First-principles data

O vacancy with 2 F atoms added near the interface between orthorhombic Hf₀.₅Zr₀.₅O₂(100) and amorphous Al₂O₃, 0.0 Å into the amorphous Al2O3 from interface 1 | HSE (remark: one site in one model) | net spin moment (charge state -2) 0.00 μB
Si vacancy near the SiO₂/4H-SiC(112̄0) interface, 5.3 Å into the 4H-SiC from interface 1, at a site bonded to 4 C | HSE (remark: one site in one model; the defect moves or rebonds away from this site) | net spin moment (charge state 0) 2 μB | shortest distance across the vacancy, C-C (charge state 0) 1.56 Å | largest Hirshfeld spin of one atom, on C (charge state 0) 0.48 μB
interstitial oxygen near the interfaces of a HfO₂/SiO₂ bilayer dielectric on Si(001), 2.7 Å into the amorphous SiO2 from interface 2, the first interface of SiO2 with HfO2, bonded to 2 Si at charge -1, bonded to 2 Si at charge -2 | HSE (remark: one site in one model; its rebonding leaves an atom further out short of a bond) | net spin moment (charge state -2) 0.00 μB | length of the O atom's shortest bond, to Si (charge state -2) 1.597 Å | intrinsic atomic orbital (IAO) charge of the O atom (charge state -2) -0.93 e
Ga-site vacancy close to the interface of SiO₂ on the polar GaN faces, 1.2 Å into the GaN from interface 2, the N face, (000-1), of GaN against SiO2, at a site bonded to 4 N | HSE (remark: one site in one model; the defect moves or rebonds away from this site) | net spin moment (charge state -3) 0.00 μB | shortest distance across the vacancy, N-N (charge state -3) 2.83 Å
interstitial-type N defect near the boundary of a SiO₂ layer on Si₃N₄, 5.9 Å into the amorphous Si3N4 from interface 1, bonded to 3 Si at charge +1, bonded to 3 Si at charge -1 | HSE (remark: one site in one model; the defect moves or rebonds away from this site) | net spin moment (charge state +1) 0.00 μB | length of the N atom's shortest bond, to Si (charge state +1) 1.681 Å | intrinsic atomic orbital (IAO) charge of the N atom (charge state +1) -1.09 e
In substituting for Si near the a-SiO₂/a-InGaZnO₄ interface, 1.4 Å into the amorphous SiO2 from interface 1, at a site bonded to 4 O | HSE (remark: one site in one model) | net spin moment (charge state -1) 0.00 μB | length of the In atom's shortest bond, to O (charge state -1) 1.946 Å | intrinsic atomic orbital (IAO) charge of the In atom (charge state -1) 1.24 e
one Cl atom on free-standing 1H-MoS₂ monolayer doped with one O on an upper-face S site, at the transition state for passing through | HSE06-D3(BJ) on r2SCAN+rVV10 geometries (remark: bonds of the sheet break open; new bonds form within the sheet) | net spin moment 1 μB | calculated gap between the filled and empty levels at Γ (in a periodic sheet of 81 atoms) 0.75 eV
one S atom on free-standing monolayer h-BN with a four-atom hole (one N and its three neighbours) whose 6 rim atoms are replaced by O, where it lands | HSE06-D3(BJ) on r2SCAN+rVV10 geometries | net spin moment 2 μB | calculated gap between the filled and empty levels at Γ (in a periodic sheet of 68 atoms) 2.28 eV
As monovacancy near the interface of Al₂O₃-capped, In-terminated InAs(001), 2.0 Å into the InAs from interface 1, the upper cation-terminated (001) face of InAs against Al2O3, at a site bonded to 4 In | HSE (remark: one site in one model) | net spin moment (charge state -3) 0.00 μB | shortest distance across the vacancy, In-In (charge state -3) 2.94 Å
Ti on Si's site near the interface of pseudomorphic Si0.75Ge0.25 on Si(001), 2.0 Å into the Si from interface 1, at a site bonded to 4 Si | HSE (remark: one site in one model) | net spin moment (charge state -1) 1 μB | length of the Ti atom's shortest bond, to Si (charge state -1) 2.501 Å | intrinsic atomic orbital (IAO) charge of the Ti atom (charge state -1) 0.86 e | largest Hirshfeld spin of one atom, on Ti (charge state -1) 0.86 μB
a Ga vacancy near the interface of pseudomorphic Al0.25Ga0.75N on GaN(0001), 1.6 Å into the GaN from interface 2, the N face, (000-1), of GaN against Al0.25Ga0.75N, at a site bonded to 4 N | HSE (remark: one site in one model) | net spin moment (charge state 0) 3 μB | shortest distance across the vacancy, N-N (charge state 0) 3.48 Å | largest Hirshfeld spin of one atom, on N (charge state 0) 0.63 μB
N substituting for O near the a-HfO₂/a-InGaZn₄O₇ interface, 0.8 Å into the amorphous InGaZn4O7 from interface 2, at a site bonded to 1 Hf + 1 In + 2 Zn | HSE (remark: one site in one model) | net spin moment (charge state +1) 0.00 μB | length of the N atom's shortest bond, to O (charge state +1) 1.471 Å | intrinsic atomic orbital (IAO) charge of the N atom (charge state +1) -0.89 e
substitutional In on the P site near the interface of In₀.₅Ga₀.₅As grown pseudomorphically on InP(001), 2.1 Å into the InP from interface 1, at a site bonded to 4 In | HSE (remark: one site in one model) | net spin moment (charge state +1) 1 μB | length of the In atom's shortest bond, to In (charge state +1) 2.702 Å | intrinsic atomic orbital (IAO) charge of the In atom (charge state +1) -0.04 e | largest Hirshfeld spin of one atom, on In (charge state +1) 0.27 μB
interstitial O near the interface of orthorhombic Hf0.5Zr0.5O2(100) on amorphous SiO2, 0.4 Å into the orthorhombic Hf0.5Zr0.5O2 from interface 2, bonded to 1 Hf + 1 Si + 1 Zr at charge +2, bonded to 1 Hf + 1 Si + 1 Zr at charge -2 | HSE (remark: one site in one model; the defect moves or rebonds away from this site) | net spin moment (charge state -2) 0.00 μB | length of the O atom's shortest bond, to Si (charge state -2) 1.632 Å | intrinsic atomic orbital (IAO) charge of the O atom (charge state -2) -0.84 e
an O vacancy with added H near the interface of amorphous ZrO2 on amorphous Al2O3, 0.1 Å into the amorphous Al2O3 from interface 1 | HSE (remark: one site in one model; the passivant doesn't stay bonded at the defect) | net spin moment (charge state +2) 1 μB | length of the H atom's shortest bond, to O (charge state +2) 0.972 Å | intrinsic atomic orbital (IAO) charge of the H atom (charge state +2) 0.40 e | largest Hirshfeld spin of one atom, on Zr (charge state +2) 0.35 μB
O-vacancy–2H complex near the interface of an amorphous SiO₂ overlayer on monolayer MoS₂, 1.8 Å into the amorphous SiO2 from interface 1 | HSE06+D3(BJ) (remark: one site in one model; the passivant doesn't stay bonded at the defect) | net spin moment (charge state +2) 0.00 μB